DFT results

ωB97M-V//ωB97X-D3(BJ) predicts that gaseous InBr3(C2H4) (name: tribromo(ethylene)indium) (remark: not checked against measurements) has an ionization energy without geometry relaxation of 10.38 eV, an ionization energy (adiabatic) of 9.56 eV, a vertical electron affinity of 0.63 eV, an adiabatic electron affinity (AEA) of 1.97 eV and an anion VDE of 3.22 eV.